DFT results

1. tetragonal WCu2In (space group P4/mmm), lattice parameters set to WIr2In values: HSE12s+SOC calculated band gap 0.00 eV
2. Hg2SnSiBi4 (space group I-4): HSE06 formation energy from the elements 0.16 eV/atom
3. ZrTa2MoSi2 (space group Cm): r²SCAN a-axis lattice constant 8.645 Å, length of lattice vector b 5.099 Å, unit-cell parameter c 6.175 Å, density ρ 10.28 g/cm3, average nearest-neighbor distance ⟨d_NN⟩ 2.607 Å, lattice parameter β (conventional cell) 134.1 degrees
4. trigonal Cd2Zn2S3Te (space group P3m1): HSE06 volume per atom 24.8 Å^3/atom
5. LaYO3 (space group P-3m1), -1% uniaxial strain along [0001]: AM05 calculated minimum direct band gap 3.945 eV
6. L21 TiPd2In: rVV10 volume per atom 17.1 Å^3/atom
7. orthorhombic Pt3Cd (space group Cmmm): r2SCAN-L volume per atom 16.5 Å^3/atom
8. monoclinic SrAuO2 (space group C2/m): r²SCAN calculated band gap 1.83 eV
9. orthorhombic CuSi2P3 (space group Imm2): r²SCAN (remark: without LO-TO splitting) top zone-centre optical mode 529 cm-1
10. trigonal TiNbSnC (space group P-3m1): PBEsol volume per atom 15.1 Å^3/atom
11. orthorhombic NbMoSiGe (space group Pmm2): HSE06 formation energy from the elements -0.25 eV/atom
12. Ti4VC4 (space group I4/m): PBEsol (remark: without LO-TO splitting) top zone-centre optical mode 725 cm-1
13. rhombohedral Li4BaBi2 (space group R-3m): r2SCANh calculated minimum direct band gap 1.617 eV
14. trigonal Pd2In3 (space group P-3m1), ε_[11-20] = -2%, uniaxial: PET-OMat-S (machine-learned potential) lowest ω_opt(Γ) (< 0 if imaginary) 77.03 cm-1
15. tetragonal BeCa3O4 (space group I-42m): HSE06 calculated band gap 5.11 eV
16. tetragonal W2GeSi3 (space group P4/mmm): PET-OMAD-S (machine-learned potential) (remark: without LO-TO splitting) top zone-centre optical mode 419 cm-1
17. orthorhombic ScGaAl2N4 (space group Pmm2): PET-OMat-S (machine-learned potential) formation energy from the elements -1.21 eV/atom
18. orthorhombic TiCrRu5Ir (space group Amm2), pressure: 12 GPa: PBEsol (remark: without LO-TO splitting) top zone-centre optical mode 271 cm-1
19. orthorhombic TaCu (space group Pnma), lattice parameters set to TaIr values: HSE06 density of states N(E) averaged over approximately E_F ± 0.2 eV 0.512 states/eV per atom
20. Ta8Al (space group I4/mmm), +0.5% biaxial strain in the (001) plane: r²SCAN lowest ω_opt(Γ) (< 0 if imaginary) 63.71 cm-1
21. monoclinic PbMgZn2Se2Te2 (space group Cm): r²SCAN formation energy from the elements -0.72 eV/atom
22. monoclinic Ag3TiF7 (space group Cm): LC-ωPBE (remark: without LO-TO splitting) top zone-centre optical mode 576 cm-1
23. orthorhombic Eu4SSe2Te (space group Cmmm): r²SCAN compression modulus 45 GPa
24. hexagonal Hf2PbC (hafnium lead carbide) (space group P63/mmc), +1.5% (0001) biaxial strain, out-of-plane dimension fixed: N12 density of states N(E) averaged over approximately E_F ± 0.2 eV 0.376 states/eV per atom, elastic strain energy 7.684 meV/atom, average of the two in-plane principal stresses (tension taken as positive) 4.908 GPa